Simulation summary

Task: estimate the r2SCAN+rVV10 result for a single Mo adatom at a close-packed step, with Al in every second site of its edge, of Mo(110) (remark: the adatom is metastable, as it's lower once it enters or rearranges the surface; the slab's magnetism may be an artefact; the added element's arrangement is assumed).
Answer: d(Mo)_min at the bottom of the step 2.36 Å, q<sub>B</sub> at the foot of the step -0.19 e and absolute Hirshfeld spin magnetic moment at the base of the step 0.01 μ_B